DFT results

HSE06 predicts that a substitutional carbon impurity at the oxygen site in monoclinic HfO₂ in P2₁/c, No. 14 (O site surrounded by 3 Hf atoms averaging 2.08 Å away, m_tot(q = +5) = 1 μB, m_tot(q = +4) = 0 μB) (remark: it has rearranged away from the named sites; one charge is never the lowest (negative U); the host also self-traps holes; such energies were too low in their lab check) has a vertical optical transition energy for hole ionization at q = +5 of 4.31 eV.

r2SCAN with half a core hole gives an O atom (neighbours Ga at 1.86 Å (which has 4 O), Zn at 1.97 Å (3 O), In at 2.06 Å (5 O); 2.23 Å from the defect) at an O vacancy (charge 0; the missing O was bonded to 2 Ga and 1 Zn; nearest metals In at 2.1 Å, Zn at 2.1 Å, Ga at 2.2 Å, Ga at 2.9 Å and In at 3.2 Å) in glassy InGaZnO₄ (1 eV smearing, energy calibration from the experimental ZnO peak position) (remark: such values missed their lab check; a learned potential made the glass) an oxygen K-edge XAS onset (0.25 Mb cross-section threshold) of 531.50 eV, a normalized first moment of the O K-edge XAS spectrum over 528–548 eV of 538.34 eV, an energy of the 1st of 3 peaks in the oxygen K-edge X-ray absorption spectrum of 533.7 eV, an O K-edge photoabsorption peak location (no. 2 of 3) of 536.7 eV and an O K-edge XANES peak position (peak 3 of 3) of 545.9 eV.

r2SCAN with semicore states gives an O atom (bonded to 3 In at 2.12 to 2.20 Å) in a-In–Ga–Zn–O with cation ratio In:Ga:Zn = 10:1:1 (quenched structure 1, no defects) (remark: such values missed their lab check; a learned potential made the glass) a C_Q (e²qQ/h) of ¹⁷O of -4.48 MHz.

ωB97M-V/C-PCM//B3LYP-D4 with no outer waters gives ligand substitution in water ([Ga(C₂O₄)(H₂O)₄]⁺ + C₂O₄²⁻ ⇄ [Ga(C₂O₄)₂(H₂O)₂]⁻ + 2 H₂O) (ligand, in any protonation state: oxalate) (remark: the same calculation in ωB97M-V/SMD missed its lab check) a log stability constant (log₁₀ K) at 25 °C of 30.4.

r2SCAN predicts that a Ga atom (neighbours O at 1.88, 1.88, 1.90 and 2.28 Å; H at 1.61 Å; nearest metal Ga at 2.97 Å; 1.61 Å from the defect) at an O vacancy holding one H (charge +1; as H on metal; the missing O was bonded to 3 Ga; nearest metals Ga at 1.8 Å, Ga at 2.2 Å, Ga at 2.4 Å, Ga at 3.3 Å and Ga at 3.5 Å) in amorphous Ga-Zn mixed oxide with a molar Ga-to-Zn ratio of 5:1 (remark: not checked against measurements; a learned potential made the glass; without the cell's charged background, about 0.2 eV higher per unit of positive charge; with the core hole its sign may differ) has an initial-state contribution to the Ga 1s binding energy shift from the average over Ga atoms in the defect-free film of 0.46 eV and an initial-state Ga 1s core-level binding energy shift relative to the same atom in the defect-free structure of 0.21 eV.

r2SCAN+rVV10 gives the reaction EtOH → OEt* + H* (by O-H scission; EtOH = ethanol) on amorphous TiO2 with 4.1 OH per nm² (1.46 nm² cell) (remark: one patch of a glass that a learned potential made) a d(H–O) of the new bond in the product of 0.98 Å and a d(O–Ti) of the new bond in the product of 1.77 Å.

scalar-relativistic r2SCAN gives an isolated neutral V–Mn atom pair (lowest state found, a positive value means Mn is the positive end of the dipole) a μ(R = 0.5 Å) of -0.84 D, a μ(R = 0.6 Å) of 0.87 D, a μ(R = 0.7 Å) of -0.51 D, a μ(R = 0.8 Å) of -1.07 D, a μ(R = 0.9 Å) of -1.24 D and a μ(R = 1 Å) of -1.22 D.

r2SCAN on HSE06 geometries gives a missing strontium atom in antiferrodistortive SrTiO₃ (charge -1, spin 1/2, about C1 symmetry, nucleus: O with 2 Ti at 1.88 to 2.07 Å and 2 Sr at 2.65 to 2.71 Å, 2.74 Å from the atom with the most spin, mean of 2 alike) (remark: this charge is never the stable one; some of the distortion may be the host's own; the sign means little, as η is near 1) an oxygen-17 quadrupole coupling constant (QCC) of -0.97 MHz.

r2SCAN on r2SCAN+rVV10 geometries predicts that the reaction Si-H + H2O → Si-OH + H2 of one molecule with one Si-H bond in hydrogenated amorphous silicon carbide (a-SiC:H, 42 at.% H, Si₄₀C₄₄H₆₀ cell) (evaluated at one typical 1.48 Å bond, with the attacked Si centre forming one Si–H bond (1.48 Å) and three Si–C bonds (1.92, 1.93, 2.03 Å), and the displaced H linked to 1 Si) (remark: the same calculation in r2SCAN+rVV10 missed its lab check on reaction energies; the glass is a bond-switching model) has a reaction energy ΔE (from the isolated molecule and bare glass, byproduct released as gas, negative if favorable) of -0.58 eV.

transition-state theory on rev-vdW-DF2//r2SCAN+rVV10 gives the reaction [C4H9S]* + HfCpCl3 → Cl* + [C4H9S]Hf(C5H5)Cl2 (HfCpCl3 = trichloro(cyclopentadienyl)hafnium) at a full inhibitor layer of butanethiol (bound by BuSH → C4H9S* + ½ H2; 5.7 per nm²), less one molecule per cell, on pristine Ru(0001) (surface cell area 1.57 nm², p = 10 Pa) (remark: not checked against measurements; from a constrained structure, not a true saddle; with estimated vibrations) a common logarithm of the forward reaction rate coefficient (per second, from the adsorbed state) at 250 °C of -2.6.

r2SCAN gives a Ga atom (bonded to 4 O; 3.77 Å from the defect) at interstitial H (charge -1; as a hydroxyl; nearest metals Zn at 2.3 Å, In at 2.6 Å, Ga at 2.7 Å, In at 2.8 Å and Ga at 2.8 Å) in amorphous In-Ga-Zn oxide (In:Ga:Zn = 1:1:4) (remark: not checked against measurements; a learned potential made the glass; it may ionize in a larger cell; metals trap two of the electrons, and in HSE06 such forms are almost never as stable as charge +1; without the cell's charged background, about 0.2 eV higher per unit of positive charge; with the core hole its sign may differ) an initial-state contribution to the Ga 1s binding energy shift from the average over Ga atoms in the defect-free film of -0.12 eV and an initial-state Ga 1s core-level binding energy shift relative to the same atom in the defect-free structure of -0.03 eV.

ωB97M-V//ωB97X-D3(BJ) gives gaseous IrI(CO) (name: carbonyliodoiridium) (remark: a ground state's spin is unsure) a ground-state 2S + 1 value of 3.

PBEsol predicts that Mg-doped, O-deficient tetragonal HfO₂ (P42/nmc) with Mg on 3.12% of cation sites and compensating vacancies on 1.56% of O sites (film constrained in plane to the (111) net of the polar phase, biaxially strained by +1%, own lowest-energy orientation, alloy modeled by one Hf₃₁MgO₆₃ SQS) (remark: the same calculation in r2SCAN+rVV10 missed its lab check; the tetragonal cell is distorted, and is tetragonal only on average) has a ΔE vs. polar Pca21 film of 43.4 meV per formula unit.

CCSD(T)//PBE0-D3(BJ) predicts that the gas-phase reaction Ti(nPr)(NMe2)3 → Ti(NMe2)3 + nPr has a bond dissociation enthalpy at 298 K of 271.7 kJ/mol.

r2SCAN+rVV10 predicts that a 5-layer stack of MoS2 in AbA BcB CbC BcB AbA stacking (sites lettered from the bottom, anions in capitals) (remark: not checked against measurements) has a valence-band maximum (VBM) at Γ vs. vacuum above the slab of -5.479 eV, a fraction of the VBM probability density in layer 1 from the bottom of 5 %, a fraction of the VBM probability density in layer 2 from the bottom of 26 %, a fraction of the VBM probability density in layer 3 from the bottom of 38 %, a fraction of the VBM probability density in layer 4 from the bottom of 26 % and a fraction of the VBM probability density in layer 5 from the bottom of 5 %.

PBEsol at r2SCAN's lattice predicts that hydrogen at an interstitial site neighboring a missing oxygen atom in ordered Hf₀.₅Zr₀.₅O₂ in Pc, No. 7 (polar orthorhombic phase, alternating Hf and Zr (001) planes, -2 charge state, 3-fold coordinated O site, C1 symmetry) has a length of the shortest H–Zr bond at the defect center of 2.009 Å.